DFT results

Crystal	Space group	System	Theory	Remark	Result
yttrium-substituted HfO2 in the ferroelectric o-phase (Pca21) with a cation doping level of 12.5%, a compensating vacancy concentration of 3.12% of O sites and sequential dopant filling of adjacent (001) cation layers	-	homogeneous switching, Pca2_1 → Pbcm → Pca2_1 with O crossing the cation planes, stress-free Hf28Y4O62 cell	r²SCAN+rVV10	a more distorted form of the stress-free polar phase is lower; includes an atom's hop to another site	anion switching displacement relative to the cations (mean) 0.771 Å; effective anion charge averaged over the switching path -2.02 e
monoclinic HfO2	P21/c	N on O's site next to Ta on Hf's site, on the O site with 4 Hf neighbours at a mean 2.20 Å, net spin 1 μB at charge +1 and 0 μB at charge 0, in a metastable form at charge +1	HISS + one-dimensional multiphonon theory with HSE06 coupling	one charge is never the lowest (negative U); the host also self-traps holes; other routes probably dominate; such values missed their lab check badly, and real capture can be far faster	direct multiphonon hole capture cross-section at 300 K, charge state 0 1.3e-18 cm²
reconstructed amorphous Al2O3 with F	-	one impact of a neutral 50 eV Ar atom, incident along the surface normal, impact point 0.1 Å from the centre of the widest gap among the topmost atoms, path 0.39 Å from Al at 1.4 Å below the top and 1.55 Å from O at 0.9 Å below the top, substrate at 0 K, depths relative to the highest host atom, positive downward	r²SCAN molecular dynamics	one trajectory, not a mean; a learned potential made the glass	change in potential energy ΔU at t = 33.1 fs 17.54 eV; change in potential energy ΔU at t = 52.9 fs 26.64 eV; change in potential energy ΔU at t = 102.1 fs 27.34 eV; change in potential energy ΔU at t = 124.8 fs 24.23 eV; change in potential energy ΔU at t = 146.2 fs 22.78 eV; change in potential energy ΔU at t = 187.4 fs 21.22 eV
β-ZrF4(100) with one added ZrF4 unit	-	reaction Zr(HCOO)2* + 2 F* → ZrF2(HCOO)2(g) at the added Zr atom (originally bonded to 6 F), 1.54 nm² cell	ωB97M-V//r²SCAN+rVV10	not checked against measurements	energy required for desorption of the etch product 3.44 eV
uncovered β-Mo2N (001) surface	-	ordered monolayer of the carboxylic acid C9H18O2 (R-COOH → RCOO* + ½ H2, R = octyl), Γ = 5.54 molecules nm⁻², 1/cell	BEEF-vdW on rev-vdW-DF2 geometries	not checked against measurements; r2SCAN+rVV10's magnetism here may be an artefact; the uncoated surface has a lower, rebuilt form	monolayer formation energy per molecule from the uncoated substrate and the vapor (negative values favorable) -2.46 eV
cubic BAs	F-43m	C on As's site next to a vacancy of B, charge 0, C3v symmetry, atom: the defect's C, with 3 B as neighbours	r²SCAN	a nearby empty level may soften the modes too much; another spin is lower in r2SCAN	on-site force constant along the stiffest axis (all other atoms fixed) 23.5 eV/Å²; second-largest eigenvalue of the single-atom Hessian (all other atoms frozen) 23.3 eV/Å²; on-site IFC (softest axis, other atoms fixed) 12.6 eV/Å²
freestanding (111)-oriented cubic fluorite CeO2 (Fm-3m) film 6 cation layers thick	-	1x2 cell, bare film, Hf-doped at 1 Ce sites, cell area 102 Å², dopants in the 2nd cation layer	LDA on r²SCAN+rVV10 geometries	the same calculation in r2SCAN+rVV10 missed its lab check	segregation energy from the film's middle (negative if favorable) -0.026 eV per Hf
Fe adatom on a freestanding h-BN monolayer	-	-	rev-vdW-DF2	not checked against measurements	formation energy of the neutral defect relative to bulk bcc Fe 4.73 eV
a-InGaZnO (In:Ga:Zn = 2:3:1)	-	O atom (bonded to 2 In and 1 Ga; 3.67 Å from the defect) at an O vacancy (charge 0; the missing O was bonded to 2 Ga and 1 Zn; nearest metals Ga at 1.6 Å, Ga at 1.7 Å, Zn at 2.7 Å, Ga at 3.4 Å and Zn at 3.5 Å)	r²SCAN	not checked against measurements; a learned potential made the glass; with the core hole its sign may differ	initial-state O 1s binding energy relative to the average for oxygen in the defect-free film -0.36 eV; initial-state oxygen 1s core-electron binding energy minus that of the same atom without the defect 0.03 eV
low quartz (silica)	-	C-on-Si substitution paired with an Al-on-Si substitution (C_{Si}–Al_{Si}), total magnetic moment 2 μB for q = +1 and 1 μB for q = 0	DD-r²SCAN	such values missed their lab check	relaxation energy in charge state +1, from the equilibrium geometry of charge state 0 1.51 eV; Huang-Rhys parameter for charge state +1, from the relaxed geometry of charge state 0 30; effective phonon energy at charge +1, +1/0 configuration coordinate 43 meV; relaxation energy in charge state 0, from the equilibrium geometry of charge state +1 1.85 eV; Huang-Rhys parameter for charge state 0, from the relaxed geometry of charge state +1 31; effective phonon energy at charge 0, +1/0 configuration coordinate 54 meV
amorphous oxide of In and Zn in the atomic ratio 1:5	-	O atom (bonded to 2 In and 2 Zn; 2.97 Å from the defect) at an O vacancy (charge +2; the missing O was bonded to 4 Zn; nearest metals Zn at 2.2 Å, Zn at 2.2 Å, Zn at 2.3 Å, Zn at 2.6 Å and In at 2.9 Å)	r²SCAN	not checked against measurements; a learned potential made the glass; without the cell's charged background, about 0.2 eV higher per unit of positive charge; with the core hole its sign may differ	initial-state O 1s binding energy relative to the average for oxygen in the defect-free film 0.69 eV; initial-state oxygen 1s core-electron binding energy minus that of the same atom without the defect 0.12 eV
attack of HF2⁻, accompanied by NH4⁺, that cleaves the Ti–O bond of Ti(OH)3-OTi(OH)3 (a molecular model of TiO2) in water	-	pathway with the new ligand coordinating to the metal first, 3 additional explicit waters, preformed etchant complex at 1 mol/L	LC-ωPBE-D3(BJ)/SMD//B3LYP-D4	this method missed its lab check; includes the metal's uptake of water; the metal may hold too few waters; forms with a further bridge, which can be much lower, were left out	ΔG(separated reactants → Int3, 25 °C) with the bond unbroken and a new metal-bound group other than H₂O -43.0 kJ mol⁻¹; Gibbs free energy change at 25 °C on going from the separated reactants to transition state 4 (breaking of the Ti-O bond) -12.6 kJ mol⁻¹; ΔGPC relative to isolated reactants (T = 25 °C) -26.1 kJ mol⁻¹